Calculated properties

## Ta5Mo2 [C2/m]
DFT-PBEsol results
bulk modulus: 226 GPa